Computed values

When CuAu-ordered Ga2AsSb in P-4m2 (+1.2% biaxial strain in the (001) plane) is calculated with MACE-MPA-0 (machine-learned potential), the strain energy is 1.623 meV/atom and the mean in-plane stress (negative in compression) is 0.800 GPa. We ran SevenNet-l3i5 (machine-learned potential) on InGa5As5Sb in P3m1 (-2.4% biaxial strain in the (0001) plane) and found that its strain energy is 9.560 meV/atom and its mean in-plane stress (negative in compression) is -2.563 GPa. When zinc-blende CdSe in F-43m (+0.75% biaxial strain in the (111) plane) is calculated with PBE+D3(BJ), the strain energy is 0.779 meV/atom and the mean in-plane stress (negative in compression) is 0.597 GPa. We ran DFT (PBE) on SnSi3 in Fmm2 ((010) plane strained biaxially by -1.5%) and found that its strain energy is 4.650 meV/atom and its mean in-plane stress (negative in compression) is -1.993 GPa.